{"formula": "hexagonal CaGeSeO₆", "sg": "P6̄c2", "xc": "DFT (r2SCAN)", "high-frequency dielectric constant ε_∞ (r2SCAN)": 3.37}
{"formula": "(110) B3 AlAs surface", "xc": "DFT (r2SCAN)", "surface energy γ [J/m^2]": 0.86}
{"formula": "orthorhombic InSi₂P", "sg": "Pmn2₁", "xc": "DD-r2SCANH with spin-orbit coupling", "computed electronic band gap [eV]": 1.39}
{"formula": "(111) cubic LuYNiRh surface", "sg": "F4̄3m", "case": "no spin", "xc": "DFT (r2SCAN)", "surface energy γ [J/m^2]": 1.40}
{"formula": "antiperovskite Sc₃InN", "xc": "DFT (r2SCAN)", "D_calc [g/cc]": 4.94, "decomposition energy (negative if stable) [meV per atom]": -113, "D(E_F) [per eV per atom]": 0.47}
{"formula": "tetragonal Hg₃Cd₃In", "sg": "I4mm", "case": "start: r²SCAN", "xc": "G0W0 from r2SCAN", "hot-electron lifetime at 2 eV (G0W0) [fs]": 15.4, "G0W0 electron inelastic scattering length at 2 eV [nm]": 21.9, "hot-hole lifetime at 2 eV (G0W0) [fs]": 13.4, "inelastic scattering length of holes at 2 eV in the G0W0 approximation [nm]": 15.2, "G0W0 electron inelastic scattering length at 5 eV [nm]": 3.6}
{"formula": "trigonal ordered HgW₁.₅Mo₀.₅Se₄", "sg": "P3̄m1", "case": "temperature: 600, bands: hse06, carriers: electrons, doping: 19", "xc": "perturbation theory (r2SCAN)", "high-frequency dielectric constant used as input to AMSET": 13.6}
{"formula": "tetragonal CsZn₂P₂", "sg": "I4/mmm", "case": "spin-orbit: if heavy", "xc": "DFT (r2SCAN)", "ρ(300 K) for 8 nm × 8 nm wire (r2SCAN, SOC-corrected where applicable) [micro-ohm cm]": 37.5}
{"formula": "trigonal CsHgScSe₃", "sg": "P3m1", "case": "gap: HSE06, wavelength: 2000, thickness: 500", "xc": "r2SCAN with independent particles and HSE06's gap", "difference in optical absorption threshold between polarizations [eV]": 0.31, "absorption coefficient at 2000 nm [per μm]": 0.00, "maximum theoretical power conversion efficiency (PCE) of a solar absorber layer 500 nm thick [%]": 23.0, "high-frequency dielectric constant ε_∞ in the independent-particle approximation": 6.66}
{"formula": "tetragonal Zn₂GeS₄", "sg": "I4̄2m", "xc": "G0W0 from r2SCAN (with r2SCAN's spin-orbit coupling added)", "computed G0W0+SOC direct band gap [eV]": 4.01, "computed difference between the direct and fundamental band gaps (G0W0+SOC) [eV]": 0.00}
{"formula": "monoclinic Ti₃V₂O₁₁", "sg": "C2", "xc": "r2SCAN+U", "modulus of rigidity (G) [GPa]": 60, "elastic modulus (E) [GPa]": 161}
{"formula": "trigonal Sc₂Se", "sg": "P3̄m1", "xc": "DFT (r2SCAN)", "site magnetic moment (max.) [μ_B]": 0.33, "volume magnetization μ_0M [T]": 0.00, "magnitude of the spin polarization at the Fermi level [%]": 0.00, "magnetic energy difference ΔE = E_other − E_FM (lowest-energy other order) [meV per magnetic atom]": -10}
{"formula": "monoclinic CuTa₂O₆", "sg": "P2₁/c", "xc": "r2SCAN+U", "mean atomic volume [A^3/atom]": 11.4}
{"formula": "orthorhombic LiBO₂", "sg": "Pca2₁", "xc": "DFT (r2SCAN)", "bulk elastic modulus [GPa]": 171}
{"formula": "tetragonal Gd₃Mg₂AlSi₂O₁₂", "sg": "I4₁/acd", "xc": "DFT (r2SCAN)", "remark": "the magnetic order is undecided", "site magnetic moment (max.) [μ_B]": 6.88, "volume magnetization μ_0M [T]": 0.00, "magnetic energy difference ΔE = E_other − E_FM (lowest-energy other order) [meV per magnetic atom]": -1}
{"formula": "orthorhombic Ta₁₀Ga₅GeC₂", "sg": "Pmma", "xc": "DFT (r2SCAN)", "D_calc [g/cc]": 13.80, "decomposition energy (negative if stable) [meV per atom]": 1, "cohesive energy per atom [eV per atom]": 6.75, "D(E_F) [per eV per atom]": 0.31}
{"formula": "monoclinic Cd₂Te₃I₂Br₂", "sg": "P2₁/m", "xc": "Meep, on r2SCAN+D4 with the gap of HSE06", "wire-grid polarizer extinction ratio at 193 nm [dB]": 33.7, "WGP transmittance at 193 nm [%]": 29}
{"formula": "Li4Hg2P2Se", "sg": "P-3m1", "xc": "r2SCAN+rVV10", "bulk elastic modulus [GPa]": 47}
{"formula": "GeSi2As", "sg": "P-3m1", "xc": "r2SCAN+D4", "modulus of rigidity (G) [GPa]": 35, "elastic modulus (E) [GPa]": 84}
{"formula": "Pt2Mo-type MoNi₂", "xc": "DFT (r2SCAN)", "modulus of rigidity (G) [GPa]": 103, "elastic modulus (E) [GPa]": 272}
{"formula": "monoclinic NaLiMgSiS₄", "sg": "Pc", "xc": "r2SCAN+rVV10", "net spin moment [Bohr magnetons per atom]": 0.00}
{"formula": "Ta2Cr4Si5", "sg": "Ibam", "xc": "DFT (r2SCAN)", "D_calc [g/cc]": 8.27, "decomposition energy (negative if stable) [meV per atom]": -12, "cohesive energy per atom [eV per atom]": 5.22, "D(E_F) [per eV per atom]": 0.52}
{"formula": "CoZn3", "sg": "I4/mmm", "xc": "DFT (r2SCAN)", "mean atomic volume [A^3/atom]": 12.7}
{"formula": "triclinic Na₅Mn₂AlF₁₂", "sg": "P1̄", "xc": "r2SCAN+U", "site magnetic moment (max.) [μ_B]": 4.16, "volume magnetization μ_0M [T]": 0.00, "magnetic energy difference ΔE = E_other − E_FM (lowest-energy other order) [meV per magnetic atom]": -6}